Simulation summary

Within rev-vdW-DF2, BaZrAsPO8 [Cm] is found to have a calculated E_gap of 4.27 eV. tetragonal Cu1 Hf1 Sc2 [#123] (-1% [001] uniaxial strain) was studied in BEEF-vdW, where its calculated E_gap equals 0.00 eV. Li2TiF6 [P-31m] was studied in evGW@r2SCAN, where its calculated E_gap equals 11.26 eV. Within PBEsol, rhombohedral F6 Ga1 Y1 [#148] (in the unit cell of InGaF6) is found to have a calculated E_gap of 6.90 eV. Within HSE06, tetragonal O4 Ta1 Y1 [#141] is found to have a calculated E_gap of 6.02 eV. Experiment gives O4 Ta1 Y1 (phase not stated) an optical gap of 5.1 eV (absorbance spectrum). tetragonal Al1 Be1 Ga1 Se4 [#82] (ε_biax = +1.6% in the (001) plane, all other strains zero) was studied in B3LYP+SOC, where its calculated E_gap equals 2.60 eV. CuInTe2 [I-42d] was studied in HSE06, where its calculated E_gap equals 1.03 eV. When it is measured, the band gap is 0.95 eV (chalcopyrite, 298 K). Au3VSe4 [P-43m] (+1.5% biaxial strain in the (110) plane) was studied in LDA (remark: doubtful: the gap is so narrow that the bands may be crossed or inverted), where its calculated E_gap equals 0.04 eV.